Simulation summary

orthorhombic Sb2Se3 (space group Pnma), P on Se's site, on the 4c site with 3 Sb neighbours at a mean 2.87 Å
functional: r2SCAN+rVV10
QTAIM charge of the P atom with the defect in the +1 charge state: -0.32 e
QTAIM charge of the P atom with the defect in the -1 charge state: -0.75 e

Cp adsorbed on Al/Cu-terminated η2-CuAl(001) (axes b < c < a)
functional: rev-vdW-DF2
shortest C-Al distance (adsorbate C, surface Al): 2.15 Å
maximum C–C bond distance in the adsorbate: 1.46 Å

isolated F adatom on a 1T-SnS₂ monolayer
functional: PBEsol
remark: not checked against measurements
E_ads (vs. isolated atom, negative = bound): -2.042 eV

clean Ru(0001), C atom (bonded to 2 H and 2 C; one of 2 alike) of intact adsorbed BuPO3H2, at a coverage of 0.63/nm²
functional: RPBE ΔSCF on r2SCAN+rVV10 geometries
remark: not checked against measurements
core-level C 1s binding-energy shift (relative to C bonded to 2 H and 2 C in gaseous BuPO3H2, a mean over 2 such atoms, after adding the adsorbate-free surface's work function): -1.32 eV

AlN, Zr substitutional on Al (Zr(Al)), charge 0, spin 1/2, about Cs symmetry, nucleus: Al with 4 N at 1.87 to 1.91 Å, 3.3 Å from the atom with the most spin
functional: DD-PBE0 on HSE06 geometries
remark: the isotropic part lacks core polarization
²⁷Al isotropic hyperfine coupling constant: 18.8 MHz
²⁷Al anisotropic hyperfine constant b (A∥ = a + 2b): 1.55 MHz

amorphous InGaZnO4 of low density (5.53 g/cm³), O atom (of a hydroxyl; neighbours Ga at 1.88 Å (which has 4 O), Zn at 2.00 Å (3 O); H at 0.983 Å; 0.98 Å from the defect) at two interstitial H from a split H2 (charge 0; as one H on metal and a hydroxyl; the metals nearest to either H are Zn at 1.7 Å, Zn at 1.7 Å, Zn at 2.3 Å, Ga at 2.4 Å and Ga at 2.6 Å)
functional: r²SCAN
remark: not checked against measurements; a learned potential made the glass; with the core hole its sign may differ
O 1s binding energy shift in the initial-state approximation, relative to the O mean in the pristine film: 0.42 eV
initial-state contribution to the O 1s binding energy shift, referenced to the same atom with no defect present: 0.89 eV

antipolar orthorhombic (Pbca) Hf0.5Zr0.5O2 with Se on 3.12% of the anion sites, zero pressure, one Hf₁₆Zr₁₆O₆₂Se₂ SQS
functional: r²SCAN
remark: not checked against measurements
ΔE relative to the polar Pca2_1 phase: -16.7 meV per formula unit

zinc and tungsten co-doped ZrO₂, monoclinic P21/c polymorph, 6.25% and 6.25% of cation sites respectively, zero pressure, one Zr₂₈Zn₂W₂O₆₄ SQS
functional: HSE06 on r2SCAN+rVV10 geometries
remark: not checked against measurements
computed E_g (counting any defect levels): 4.0 eV

zinc-blende InAs (space group F-43m), Mn on In's site, charge -1, 5 unpaired electrons, no free-carrier scattering
functional: r2SCAN + T-matrix and Boltzmann transport
remark: this method missed its lab check on dopants that give free carriers; the defect's scattering is probably a little low; leaves out scattering by the defect's spin or reorientation; the change in the bonds probably reaches beyond the atoms calculated; the host's gap nearly or wholly closes in this functional
k_L (300 K, defect conc. 1e17 cm⁻³): 24.2 W/mK
κ_lat(300 K) at a defect concentration of 1×10¹⁸ cm⁻³: 24.1 W/mK
k_L (300 K, defect conc. 1e19 cm⁻³): 23.2 W/mK
k_ph (300 K, defect conc. 1e20 cm⁻³): 18.1 W/mK
κ_L at 300 K with 1 × 10²¹ defects/cm³: 9.17 W/mK

ScF₃ (100) facet at its site of sixfold coordination, ligand transfer F* + SiCl2(CH3)2 → Cl* + SiFCl(CH3)2, which hands Cl to a top Sc atom (originally bonded to 6 F), 1.62 nm² surface cell
functional: r2SCAN+rVV10
remark: other bonds change too; the saddle covers only part of the step
ZPE correction to the activation energy from the adsorbed state: 0.00 eV
ΔZPE‡ (separated reactants → TS): 0.04 eV

the gas-phase dissociation CoCp(chd)⁻ → CoCp⁻ + chd, chd: 1,3-cyclohexadiene
functional: ωB97M-V//ωB97X-D3(BJ)
remark: not checked against measurements; the double hybrid and the other functionals disagree; spin-contaminated; a structure keeps a stray imaginary mode
reaction energy for dissociation at 0 K: 1.66 eV

α-Al2O3 (space group R-3c), interstitial Ta, net spin 1 μB at charge 0 and 2 μB at charge -1, in a metastable form at charge 0
functional: HSE06
remark: one charge is never the lowest (negative U); the spin is unsure; such energies were too low in their lab check
vertical photoionization energy for electron emission from charge state -1: 3.01 eV
E_em^vert (h⁺ capture, initial q = -1): 5.10 eV